First-principles data

## MoCp2Cl2 adsorbed on Mo(110) precovered with 11.4 O per nm², 1.75 nm² of surface per periodic cell
rev-vdW-DF2 results
remark: the layer has a lower arrangement that the search missed
shortest Cl–Mo bond length between adsorbate and surface: 2.50 Å
longest intra-adsorbate Mo-C bond length: 2.42 Å
longest intra-adsorbate C-C bond length: 1.44 Å
longest intra-adsorbate Mo-Cl bond length: 2.53 Å